DFT results

compound & symmetry & system & method & calculated direct band gap [eV] \\
\hline
GeAsSe & Pnna & +3% biaxial strain in the (001) plane & TASK & 2.098 \\
CaSrNI & R$\bar{3}$m & - & HSE06 hybrid DFT & 3.179 \\
Cd$_{3}$Zn$_{3}$Se$_{2}$Te$_{4}$ & P3m1 & - & r2SCAN meta-GGA & 0.440 \\
Ga$_{2}$BP$_{3}$ & Cmc2$_{1}$ & - & HSE06 hybrid DFT & 2.283 \\